{"formula": "Ba3La", "sg": "P-6m2", "xc": "PBEsol", "volume [Å³ per atom]": 49.2}
{"formula": "CuAgZnGeS4", "sg": "#82", "case": "[110], [001] shear strain component = +2.25%", "xc": "PBEsol", "lowest optical phonon at the zone centre (negative if imaginary) [cm⁻¹]": 57.50}
{"formula": "In2TlAl2Sb5", "sg": "#44", "case": "at p = 1.5 GPa", "xc": "r2SCAN", "lattice constant a [Å]": 4.503, "lattice constant b [Å]": 22.51, "lattice constant c [Å]": 6.342, "density [g/cm³]": 5.666, "mean distance to the nearest neighbour [Å]": 2.712, "shortest distance from Sb to its first shell of neighbours [Å]": 2.645}
{"formula": "Ag3Ga", "sg": "#221", "xc": "PBEsol", "density of states within about 0.2 eV of the Fermi level [states/eV per atom]": 0.309, "mean Fermi velocity [10⁵ m/s]": 11.46}
{"formula": "Sn3MnO", "sg": "#221", "xc": "r2SCAN", "volume [Å³ per atom]": 21.0}
{"formula": "YRhAuCd", "sg": "#47", "xc": "PBEsol", "bulk modulus [GPa]": 119}
{"formula": "Cd5STe4", "sg": "I-4m2", "xc": "r2SCAN", "bulk modulus [GPa]": 44}
{"formula": "Rb2TlRhF6", "sg": "Fm-3m", "xc": "PBEsol", "remark": "without LO-TO splitting", "highest zone-center phonon [cm⁻¹]": 510}
{"formula": "Ta3C2Si", "sg": "#194", "xc": "PET-MAD-S 1.6 (machine-learned potential)", "formation energy [eV per atom]": -0.66}
{"formula": "Sr3Al", "sg": "#123", "xc": "r2SCAN", "density of states within about 0.2 eV of the Fermi level [states/eV per atom]": 0.884, "mean Fermi velocity [10⁵ m/s]": 3.918, "Drude plasma energy (mean over directions) [eV]": 3.432, "Drude plasma energy (in the basal plane) [eV]": 3.214, "Drude plasma energy (along c) [eV]": 3.829, "resistivity times mean free path, ρλ (mean over directions) [10⁻¹⁶ Ω m²]": 20.58}
{"formula": "divanadium pentasulfide", "sg": "#15", "xc": "PBEsol", "calculated band gap [eV]": 0.00}
{"formula": "ScInTe3", "sg": "#36", "xc": "CAM-B3LYP", "calculated smallest direct gap [eV]": 3.679}
{"formula": "BSi2As", "sg": "#122", "case": "+1.5% biaxial strain in (001), no Poisson relaxation", "xc": "B3PW91", "calculated band gap [eV]": 1.12}
{"formula": "Sc4InN5", "sg": "I4/m", "xc": "r2SCAN", "remark": "without LO-TO splitting", "highest zone-center phonon [cm⁻¹]": 560}
{"formula": "BaCu4As2", "sg": "#166", "xc": "r2SCAN", "remark": "without LO-TO splitting", "highest zone-center phonon [cm⁻¹]": 201}
{"formula": "CsCu2BiCl6", "sg": "#148", "case": "-1% strain applied along the [0001] axis", "xc": "r2SCAN", "remark": "without LO-TO splitting", "highest zone-center phonon [cm⁻¹]": 272}
{"formula": "ScInN2", "sg": "#166", "xc": "PBEsol", "lattice constant a [Å]": 3.237, "lattice constant c [Å]": 31.41, "density [g/cm³]": 6.564, "mean distance to the nearest neighbour [Å]": 2.268}
{"formula": "Rb5AuI4", "sg": "I4/mmm", "xc": "PBEsol", "hole mass (harmonic mean over directions) [m_e]": 1.894, "shear modulus (Hill average) [GPa]": 5.22, "Young's modulus (Hill average) [GPa]": 13.53, "elastic constant C11 [GPa]": 17.84, "elastic constant C12 [GPa]": 12.39}
{"formula": "epsilon-Ag3Sn", "sg": "#59", "xc": "HSE06", "calculated band gap [eV]": 0.00, "experiment": "band gap 0 eV (a metal, no gap)"}
{"formula": "Cu2Bi2O2SSe", "sg": "#99", "xc": "rVV10", "lowest optical phonon at the zone centre (negative if imaginary) [cm⁻¹]": 42.43}
{"formula": "Hf3Rh", "sg": "#225", "case": "in the unit cell of Nb3Rh", "xc": "BEEF-vdW", "calculated band gap [eV]": 0.00}
{"formula": "MgMnTeO6", "sg": "P312", "xc": "mBEEF", "remark": "not the ground state", "largest spin moment on one atom [μB]": 2.776}
{"formula": "NaICl2", "sg": "#194", "xc": "MACE-MPA-0 (machine-learned potential)", "formation energy [eV per atom]": -1.14}
{"formula": "GaAlB2As4", "sg": "#38", "xc": "WC", "calculated smallest direct gap [eV]": 0.614}
{"formula": "ZnRuAs", "sg": "#129", "xc": "r2SCAN", "density [g/cm³]": 8.437, "mean distance to the nearest neighbour [Å]": 2.472, "lattice constant a [Å]": 4.145, "lattice constant c [Å]": 5.530, "mean distance from the Zn site to its 10 nearest neighbours [Å]": 2.797}
{"formula": "CdZn3S3Se", "sg": "#156", "xc": "r2SCAN", "lattice constant a [Å]": 3.934, "lattice constant c [Å]": 12.98, "density [g/cm³]": 4.618, "mean distance to the nearest neighbour [Å]": 2.376}
{"formula": "Ga4AlAs3Sb2", "sg": "#160", "case": "under biaxial strain of +1.2% in the (10-10) plane", "xc": "PET-OMAD-S+D3(BJ) (machine-learned potential)", "lowest optical phonon at the zone centre (negative if imaginary) [cm⁻¹]": 33.63}
{"formula": "Sr2PdH4", "sg": "#139", "case": "in the unit cell of Ba2PdH4", "xc": "HSE06", "calculated band gap [eV]": 1.22}
{"formula": "ZrTi2Pt3Si3", "sg": "#156", "xc": "PBEsol", "hole mass (harmonic mean over directions) [m_e]": 0.672, "shear modulus (Hill average) [GPa]": 70.72, "Young's modulus (Hill average) [GPa]": 186.9, "elastic constant C11 [GPa]": 281.7, "elastic constant C12 [GPa]": 125.9}
{"formula": "Pt5AlSn", "sg": "#123", "xc": "PET-OMat-S (machine-learned potential)", "remark": "without LO-TO splitting", "highest zone-center phonon [cm⁻¹]": 221}
{"formula": "Ba3RhO6", "sg": "#12", "xc": "HSE12s", "remark": "not the ground state", "magnetic moment [μB per atom]": 0.30}
{"formula": "RbSr2O6At", "sg": "R-3", "xc": "LDA", "volume [Å³ per atom]": 16.9}